DFT results

HSE06-D3(BJ)//r2SCAN+rVV10 run on amorphous HfO2 with 6.7 OH per nm², reaction [C2H2N3]* + HfCp(NMe2)3 → NMe2* + [C2H2N3]Hf(C5H5)(NMe2)2* (HfCp(NMe2)3 = (cyclopentadienyl)tris(dimethylamido)hafnium) at a full inhibitor layer of 1,2,4-triazole (bound by triazole + OH* → C2H2N3* + H2O; 4.2 per nm²), 1.19 nm² cell (remark: not checked against measurements; an unconfirmed saddle; one patch of a glass that a learned potential made) finished: ETS relative to the separated reactants = 1.01 eV, Ea from the adsorbed state = 1.97 eV
optB88-vdW//r2SCAN+rVV10 run on bare Mo(110) surface, reaction Ta(NtBu)(NMe2)3 → Ta(NtBu)(NMe2)2* + NMe2* (Ta(NtBu)(NMe2)3 = (tert-butylimido)tris(dimethylamido)tantalum) at a full inhibitor layer of aniline (bound by aniline → C6H6N* + ½ H2; 2.6 per nm²), 1.54 nm² cell (remark: not checked against measurements; from a constrained structure, not a true saddle) finished: ETS relative to the separated reactants = 2.55 eV, Ea from the adsorbed state = 3.67 eV, change in transition-state energy due to the inhibitor (inhibited − uninhibited, most favorable site on each) = 6.00 eV
optB88-vdW//r2SCAN+rVV10 run on bare W(110) surface, reaction [C4H9S]* + AlMe2(OiPr) → Me* + [C4H9S]AlMe(OiPr) (AlMe2(OiPr) = isopropoxodimethylaluminium) at a full inhibitor layer of butanethiol (bound by BuSH → C4H9S* + ½ H2; 6.1 per nm²), less one molecule per cell,, 1.48 nm² cell (remark: not checked against measurements; from a constrained structure, not a true saddle; the reference layer relaxed to a lower form) finished: ETS relative to the separated reactants = 0.31 eV, Ea from the adsorbed state = 1.06 eV
rev-vdW-DF2//r2SCAN+rVV10 run on OH-terminated wz-CoO(0001), 5.7 bridge-bonded OH per nm², a model for cobalt's native oxide, reaction Ru(tmm)(CO)3 → Ru(tmm)(CO)2* + CO (Ru(tmm)(CO)3 = tricarbonyl(trimethylenemethane)ruthenium) at a full inhibitor layer of 3-hexyne (bound by hexyne + H* → C6H11*; 2.8 per nm²), less one molecule per cell,, 1.40 nm² cell (remark: not checked against measurements; an unconfirmed saddle; this method nearly closes the oxide's gap) finished: ETS relative to the separated reactants = 1.04 eV, Ea from the adsorbed state = 1.52 eV, change in transition-state energy due to the inhibitor (inhibited − uninhibited, most favorable site on each) = 0.14 eV
rev-vdW-DF2//r2SCAN+rVV10 run on bare (100) face of TiN, reaction RuO4 → RuO3* + O* at a full inhibitor layer of methanesulfonic acid (bound by MeSO3H → CH3SO3* + ½ H2; 5.6 per nm²), 1.78 nm² cell (remark: not checked against measurements; from a constrained structure, not a true saddle; its electronic state is in doubt) finished: ETS relative to the separated reactants = 3.89 eV, change in transition-state energy due to the inhibitor (inhibited − uninhibited, most favorable site on each) = 9.50 eV
rev-vdW-DF2//r2SCAN+rVV10 run on bare Cu(111) surface, reaction [C6H6N]* + NiCp2 → C5H5* + [C6H6N]Ni(C5H5) (NiCp2 = bis(cyclopentadienyl)nickel) at a full inhibitor layer of aniline (bound by aniline → C6H6N* + ½ H2; 5.4 per nm²), less one molecule per cell,, 1.48 nm² cell (remark: not checked against measurements; a higher saddle may lie on the way; a lower path may exist; an inhibitor lifts off the surface, over an unknown barrier; from a constrained structure, not a true saddle) finished: ETS relative to the separated reactants = 2.77 eV, Ea from the adsorbed state = 3.29 eV
optB88-vdW//r2SCAN+rVV10 run on a-Al2O3 (7.2 OH/nm²), reaction O-H* + Si3H8 → O-SiH(SiH3)2* + H2, 1.11 nm² cell (remark: r2SCAN+rVV10 missed its lab check on barriers; a higher saddle may lie on the way; an unconfirmed saddle; one patch of a glass that a learned potential made; other bonds change too; the slab has a lower form) finished: ETS relative to the separated reactants = 0.29 eV
optB88-vdW//r2SCAN+rVV10 run on 0.25 ML O(hcp)/Ru(0001) in the (2×2) phase, reaction Hf(NMe2)4 → C8H23HfN4* + H* (by C-H scission, on the surface's metal atoms; Hf(NMe2)4 = tetrakis(dimethylamido)hafnium) at a full inhibitor layer of (dimethylamino)trimethylsilane (bound by SiMe3(NMe2) → SiC3H9* + C2H6N*; 1.1 per nm²), 1.76 nm² cell (remark: not checked against measurements; the inhibitors move aside, over an unknown barrier) finished: ETS relative to the separated reactants = -0.07 eV, Ea from the adsorbed state = 1.10 eV, change in transition-state energy due to the inhibitor (inhibited − uninhibited, most favorable site on each) = 1.99 eV, ΔEr for forming the adsorbed products from the non-interacting reactants = -1.15 eV
rev-vdW-DF2//r2SCAN+rVV10 run on Mo native oxide, modeled as a-MoO3 with 4.1 OH/nm², reaction Ru(EtCp)2 → C14H17Ru* + H* (by C-H scission; Ru(EtCp)2 = bis(ethylcyclopentadienyl)ruthenium) at a full inhibitor layer of pyridine (bound by pyridine → C5H4N* + H*; 2.0 per nm²), 1.46 nm² cell (remark: not checked against measurements; a higher saddle may lie on the way; a structure isn't fully relaxed; from a constrained structure, not a true saddle; its electronic state is in doubt; one patch of a glass that a learned potential made) finished: ETS relative to the separated reactants = 2.66 eV, Ea from the adsorbed state = 3.63 eV, change in transition-state energy due to the inhibitor (inhibited − uninhibited, most favorable site on each) = 2.40 eV
ωB97M-V//r2SCAN+rVV10 run on a-SiO2 (4.1 OH/nm²), reaction O-H* + GaMe3 → O-GaMe2* + CH4 (GaMe3 = trimethylgallium) at a full inhibitor layer of (dimethylamino)trimethylsilane (bound by SiMe3(NMe2) + H* → SiC3H9* + C2H7N; 2.8 per nm²), less one molecule per cell,, 1.45 nm² cell (remark: not checked against measurements; one patch of a glass that a learned potential made; the slab has a lower form) finished: ETS relative to the separated reactants = 0.32 eV, Ea from the adsorbed state = 0.99 eV, change in transition-state energy due to the inhibitor (inhibited − uninhibited, most favorable site on each) = 0.53 eV, ΔEr for forming the adsorbed products from the non-interacting reactants = -1.75 eV, reaction energy between isolated reactants and isolated products = -1.54 eV
RPBE//r2SCAN+rVV10 run on disordered RuO2 on Ru(0001) with an OH density of 3.8 nm⁻² (ruthenium native-oxide model), reaction O-H* + HfCpCl3 → O-Hf(C5H5)Cl2* + HCl (HfCpCl3 = trichloro(cyclopentadienyl)hafnium), 1.57 nm² cell (remark: r2SCAN+rVV10 missed its lab check on barriers; a higher saddle may lie on the way; its electronic state is in doubt; one patch of a glass that a learned potential made; other bonds change too) finished: ETS relative to the separated reactants = 2.08 eV
ωB97M-V//r2SCAN+rVV10 run on hydroxylated (-111) surface of monoclinic ZrO2, with 4.5 bridging OH groups per nm², reaction [C4H10O3P]H* + Hf(NMe2)4 → [C4H10O3P]Hf(NMe2)3* + HNMe2 (Hf(NMe2)4 = tetrakis(dimethylamido)hafnium) at a full inhibitor layer of butylphosphonic acid (bound by BuPO3H2 + OH* → PC4H10O3* + H2O; 4.5 per nm²), less one molecule per cell,, 1.33 nm² cell (remark: not checked against measurements; the reference layer relaxed to a lower form; the top may be a constrained point on the way into the layer) finished: ETS relative to the separated reactants = -0.78 eV, Ea from the adsorbed state = 0.13 eV
rev-vdW-DF2//r2SCAN+rVV10 run on W native oxide, modeled as a-WO3 with 4.1 OH/nm², reaction O-H* + MoCl5 → O-MoCl4* + HCl at a full inhibitor layer of 3-hexyne (bound by hexyne + H* → C6H11*; 2.7 per nm²), less one molecule per cell,, 1.46 nm² cell (remark: not checked against measurements; from a constrained structure, not a true saddle; one patch of a glass that a learned potential made; the products lie above the transition state) finished: ETS relative to the separated reactants = 0.22 eV, change in transition-state energy due to the inhibitor (inhibited − uninhibited, most favorable site on each) = 0.32 eV
optB88-vdW//r2SCAN+rVV10 run on bare Pt(111) surface, reaction Ru(EtCp)(dmpd) → C14H19Ru* + H* (by C-H scission; Ru(EtCp)(dmpd) = (2,4-dimethylpentadienyl)(ethylcyclopentadienyl)ruthenium), 1.07 nm² cell (remark: r2SCAN+rVV10 missed its lab check on barriers; a higher saddle may lie on the way; crowded by its periodic images; its electronic state is in doubt) finished: ETS relative to the separated reactants = -1.68 eV
HSE06-D3(BJ)//r2SCAN+rVV10 with a ωB97M-V cluster correction run on silicon (100) surface, 2×1 dimer reconstruction, with one chlorine atom on each dimer atom, reaction Ru(tmm)(CO)3 → Ru(tmm)(CO)2* + CO (Ru(tmm)(CO)3 = tricarbonyl(trimethylenemethane)ruthenium), 1.18 nm² cell (remark: r2SCAN+rVV10 missed its lab check on barriers) finished: ETS relative to the separated reactants = 1.74 eV
r2SCAN+rVV10 run on bare Co(0001), reaction CoCp(CO)2 → Co(C5H5)(CO)* + CO* (CoCp(CO)2 = dicarbonyl(cyclopentadienyl)cobalt) at a full inhibitor layer of (dimethylamino)trimethylsilane (bound by SiMe3(NMe2) → SiC5H14N* + ½ H2; 2.0 per nm²), less one molecule per cell,, 1.47 nm² cell (remark: not checked against measurements) finished: ETS relative to the separated reactants = -2.72 eV, Ea from the adsorbed state = 0.08 eV, change in transition-state energy due to the inhibitor (inhibited − uninhibited, most favorable site on each) = -0.20 eV, ΔEr for forming the adsorbed products from the non-interacting reactants = -3.05 eV